{"formula": "polar orthorhombic (Pca21) Hf0.5Zr0.5O2 with Y on 6.25% of the cation sites and compensating vacancies on 1.56% of the O sites", "case": "(001) film at -3% biaxial strain, one quasi-random Hf15Zr15Y2O63 cell, uniform polarization reversal through the tetragonal structure", "xc": "r2SCAN+rVV10", "remark": "not checked against measurements", "polarization switching barrier [meV per formula unit]": 48.3, "ΔE(reversed − initial), same dopant site occupancy [meV per formula unit]": 20.0, "spontaneous polarisation along c, taken as half the switched charge [μC/cm2]": 56.9}
{"formula": "isolated Ru adatom at a close-packed step edge of Ta(110)", "xc": "GGA-PBEsol", "d(Ta)_min at the bottom of the step [Å]": 2.38, "Bader net atomic charge at the bottom of the step [e]": -0.99, "Hirshfeld spin moment, absolute value, at the step's foot [μ_B]": 0.00}
{"formula": "non-crystalline HfO2 with 6.7 surface OH groups per square nanometer", "case": "reaction [C6H6N]* + HfCp2Me2 → Me* + [C6H6N]Hf(C5H5)2Me (HfCp2Me2 = bis(cyclopentadienyl)dimethylhafnium) at a full inhibitor layer of aniline (bound by aniline + OH* → C6H6N* + H2O; 4.2 per nm²), at a gas pressure of 10 Pa, in a 1.19 nm² simulation cell", "xc": "transition-state theory on HSE06-D3(BJ)//r2SCAN+rVV10", "remark": "not checked against measurements; one patch of a glass that a learned potential made; with estimated vibrations", "activation energy of the reaction from the adsorbed state, from the local Arrhenius slope at 250 °C [eV]": 2.43, "log10[k(250 °C)/s⁻¹] for the adsorbed precursor state reacting": -12.1, "log10 k_r (reverse reaction, k_r in s⁻¹) at 250 °C": -9.8, "k_B T² d ln k_des/dT for the gaseous product at 250 °C [eV]": 1.02, "log10(k_des/s⁻¹) of the gaseous product at 250 °C": 9.9, "log10 of the probability of reaction per gas-surface collision at 250 °C": -24.1}
{"formula": "amorphous Ga-Zn-O with Ga:Zn = 2:1", "case": "O atom (bonded to 3 Ga; 2.92 Å from the defect) at interstitial H (charge -1; as a hydroxyl; nearest metals Ga at 2.4 Å, Ga at 2.4 Å, Ga at 2.5 Å, Ga at 2.5 Å and Ga at 2.6 Å)", "xc": "HSE06 on r2SCAN geometries", "remark": "such values missed their lab check; a learned potential made the glass; metals trap two of the electrons, and in HSE06 such forms are almost never as stable as charge +1", "electric quadrupole coupling constant C_Q of the O-17 nucleus [MHz]": 4.01}
{"formula": "gaseous zirconium tetraiodide (ZrI4)", "case": "I atom (bonded to Zr; one of 4 alike), isolated gas-phase molecule", "xc": "r2SCAN+rVV10", "internuclear distance of the iodine-zirconium bond [Å]": 2.69}
{"formula": "the aqueous cleavage of the Mo-O bond of MoO2(OH)-OMoO2OH (a cluster model of MoO3) by acetic acid", "case": "3 further explicit waters, etchant at 1 mol/L, a path on which the metal first binds the new group", "xc": "PBE0-D3(BJ)/SMD//B3LYP-D4", "remark": "this method missed its lab check; includes the metal's uptake of water; the metal may hold too few waters; forms with a further bridge, which can be much lower, were left out", "Gibbs free energy of the product complex relative to the separated reactants at 25 °C [kJ mol⁻¹]": 33.1}
{"formula": "hcp sodium", "case": "r2SCAN-relaxed structure", "xc": "r²SCAN", "a-axis ρ₀λ figure of merit in the constant-mean-free-path approximation [×10⁻¹⁶ Ω m²]": 14.3, "product of bulk resistivity and electron mean free path for current along c, with constant mean free path [×10⁻¹⁶ Ω m²]": 14.3, "ρλ (constant λ, from direction-averaged σ) [×10⁻¹⁶ Ω m²]": 14.3}
{"formula": "amorphous In-Zn-O with In:Zn = 1:1", "case": "In atom (neighbours O at 2.06, 2.08 and 2.23 Å; nearest metal In at 3.13 Å; 1.88 Å from the defect) with the most spin in its sphere at an O vacancy (charge +1; the missing O was bonded to 3 In; nearest metals In at 1.9 Å, In at 2.1 Å, In at 2.7 Å, Zn at 3.0 Å and Zn at 3.3 Å)", "xc": "HSE06 on r2SCAN geometries", "remark": "not checked against measurements; a learned potential made the glass; this method's Ga and In couplings were 30 to 70% too small in two measured radicals; the isotropic part lacks core polarization; this form is never the stable one in HSE06", "¹¹⁵In Fermi contact hyperfine coupling [MHz]": 2161, "¹¹⁵In HFCC (smallest-magnitude principal component) [MHz]": 2075, "¹¹⁵In A-tensor principal value (middle by absolute value) [MHz]": 2084, "¹¹⁵In A-tensor principal value (largest by absolute value) [MHz]": 2324}
{"formula": "otherwise H-covered Si(110)", "case": "band of the symmetric Ge-H stretch of GeH3 bonded to Ge (one mode per cell) at the reacting site before the step GeH3* → GeH* + H2(g) (at two bonded surface atoms (Ge-GeH3 and Ge-H)), 1.3 nm² cell", "xc": "rev-vdW-DF2", "remark": "not checked against measurements", "IR intensity per cell with the field normal to the surface [km/mol]": 44}
{"formula": "wz-GaN with a cation-site Lu concentration of 16.7%", "case": "(0001) epitaxial film, +3% biaxial strain, alloy modeled by one Ga40Lu8N48 SQS", "xc": "HSE06 on r2SCAN+rVV10 geometries", "remark": "this method missed its lab check", "calculated band gap (counting any defect levels) [eV]": 2.78}
{"formula": "Ru(0001)-(2×2) with 0.25 ML of O in hcp sites", "case": "Cl atom (in Cl3Ti; bonded to Ti, and to Ru of the surface; one of 2 alike) of reacted TiCl4 (split into Cl3Ti (on O and Ru) and Cl (on Ru)), coverage = 0.99/nm2", "xc": "PBEsol ΔSCF on r2SCAN+rVV10 geometries", "remark": "not checked against measurements; other products may be lower", "Cl 2p3/2 BE shift (after adding the work function of the surface without adsorbates, reference: Cl attached to Ti in TiCl4 vapor) [eV]": -2.42}
{"formula": "vacuum-separated ZrO2 (001) slab containing 3 cation planes and constructed from the non-centrosymmetric orthorhombic structure (space group Pca2_1)", "case": "polar axis along c, 2 H2O adsorbed on each surface and 1 H⁺ transferred from the positive to the negative surface per 27 Å² cell", "xc": "r2SCAN+rVV10", "remark": "not checked against measurements; sensitive to the arrangement of H; the k-mesh can miss a band edge", "electron affinity E_vac − E_C (bulk E_C, surface with positive bound polarization charge) [eV]": 1.76, "electron affinity of the P− face measured from the bulk E_C [eV]": 1.43}
{"formula": "Rh + Ba system (two neutral atoms in free space)", "case": "lowest state found, referenced to the free atoms", "xc": "scalar-relativistic r2SCAN", "remark": "not checked against measurements", "interaction potential at an internuclear distance of 0.35 Å [eV]": 9191.3, "interaction potential at an internuclear distance of 0.4 Å [eV]": 6371.4, "interaction potential at an internuclear distance of 0.45 Å [eV]": 4602.9, "interaction potential at an internuclear distance of 0.5 Å [eV]": 3405.2, "interaction potential at an internuclear distance of 0.6 Å [eV]": 1917.1, "interaction potential at an internuclear distance of 0.7 Å [eV]": 1107.7}
{"formula": "gaseous WF3", "case": "name: tungsten trifluoride", "xc": "ωB97M-V//ωB97X-D3(BJ)", "remark": "the doublet is spin-contaminated, so the true gap may differ much; a ground state's spin is unsure", "electronic energy difference E(doublet) − E(quartet) [eV]": 0.14}
{"formula": "InGaZnO4 (amorphous, low density, 4.75 g/cm³)", "case": "O atom (bonded to 3 In and 1 Ga; 3.02 Å from the defect) at interstitial H (charge +1; as a hydroxyl; nearest metals Zn at 2.5 Å, Ga at 2.6 Å, Zn at 2.6 Å, In at 2.6 Å and In at 2.8 Å)", "xc": "r²SCAN", "remark": "such values missed their lab check; a learned potential made the glass", "electric quadrupole coupling constant C_Q of the O-17 nucleus [MHz]": -3.10, "asymmetry parameter η of the electric field gradient tensor": 0.67}
{"formula": "gaseous ReO3(OMe)⁻", "case": "doublet, anion of: methoxotrioxorhenium", "xc": "ωB97X-D3(BJ)", "maximum Hirshfeld spin population on a single terminal O atom bonded to the central Re": 0.28, "OCH3 group spin population (Hirshfeld)": 0.07}